| compound | system | functional | remark | maximum attractive force on the departing NH [eV/Å] | outward normal displacement Δz of NH at the force maximum [Å] | angle between the NH velocity and the surface normal at the moment of escape [deg] | surface-parallel component of the NH translational energy at escape [eV] | internal kinetic energy E_kin,int of NH on clearing the surface [eV] | substrate kinetic energy as NH escapes from the surface [eV] |
|---|---|---|---|---|---|---|---|---|---|
| rearranged form of amorphous Si3N4 with NH2 and NH | recoil ejection of NH from the surface, kick along the outward normal to the group NH as a whole, which has 2 N-Si bonds to the surface and whose N lies 2.12 Å below the highest atom, 1.16 nm² cell at 0 K, one trajectory after a recoil of 10.53 eV | r2SCAN molecular dynamics | a learned potential made the glass | 5.78 | 0.8 | 32 | 0.32 | 0.05 | 1.00 |